Simulation summary

Task: estimate the MACE-MPA-0 (machine-learned potential) result for ordered SrSe$_{0.75}$Te$_{0.25}$ (Pmmm).
Answer: elastic Debye temperature 244.1 K

Task: estimate the PET-MAD-S 1.6+D3(BJ) (machine-learned potential) result for Li$_{2}$ZnSiS$_{2}$Te$_{2}$ (C2).
Answer: elastic Debye temperature 268.7 K

Task: estimate the PET-OMat-S (machine-learned potential) result for HfZr2AuN (No. 123).
Answer: elastic Debye temperature 320.7 K

Q: What does r2SCAN give for Mg5PdIn2 (I4/mmm)?
A: The elastic Debye temperature is 265.0 K.

Q: What does r2SCAN give for ordered In$_{0.6}$Al$_{0.4}$P (C2/m)?
A: The elastic Debye temperature is 383.0 K.

Q: What does PBEsol give for Y$_{6}$Sb$_{5}$Se (C2/m)?
A: The elastic Debye temperature is 281.7 K.

Task: estimate the MACE-MPA-0 (machine-learned potential) result for CrMoPt$_{2}$Pd$_{2}$ (Pmm2).
Answer: elastic Debye temperature 345.7 K

Task: estimate the MACE-MPA-0+D3(BJ) (machine-learned potential) result for CsZnAgS$_{2}$ (Cmme).
Answer: elastic Debye temperature 168.4 K

Task: estimate the PET-OMat-S (machine-learned potential) result for Co5Si3 (Cmmm).
Answer: elastic Debye temperature 605.5 K

Q: What does PBEsol give for Ba$_{2}$Au$_{6}$Tl$_{3}$In$_{3}$ (Pm)?
A: The elastic Debye temperature is 160.7 K.

Task: estimate the LDA result for CuI$_{2}$Br (P2$_{1}$/m).
Answer: elastic Debye temperature 160.4 K

Task: estimate the r2SCAN result for Ca3SiS (Imma).
Answer: elastic Debye temperature 317.4 K

Q: What does PET-MAD-S 1.6 (machine-learned potential) give for Al$_{3}$BAs$_{4}$ (Cm)?
A: The elastic Debye temperature is 437.5 K.

Task: estimate the PBEsol result for Ca$_{2}$Pd$_{2}$In$_{3}$ (C2/m).
Answer: elastic Debye temperature 253.1 K

Task: estimate the PET-OMAD-S (machine-learned potential) result for NaLiPbGeCl6 (R3).
Answer: elastic Debye temperature 152.9 K

Q: What does PBEsol give for La2YNi (P4mm)?
A: The elastic Debye temperature is 181.8 K.